Simulation summary

At the DFT (r2SCAN) level, orthorhombic molybdenum diphosphide (MoP2) (No. 36) (uniaxial strain ∥ [100]: +1.5%) shows a maximum distance from P to its first-shell neighbors of 2.159 Å and an avg. transverse strain εT of -0.323 %.